Calculated properties

crystal; case; functional; remark; quadrupole coupling C_Q of ¹⁷O [MHz]
InGaZnO4 in a low-density amorphous state at 5.53 g/cm³; "O atom (bonded to 3 Ga and 1 Zn; 3.28 Å from the defect) at interstitial H (charge -1; as a hydroxyl; nearest metals In at 2.5 Å, In at 2.7 Å, Ga at 2.9 Å, In at 3.0 Å and Ga at 3.0 Å)"; HSE06 on r2SCAN geometries; "such values missed their lab check; a learned potential made the glass; it may ionize in a larger cell; metals trap two of the electrons, and in HSE06 such forms are almost never as stable as charge +1"; 4.20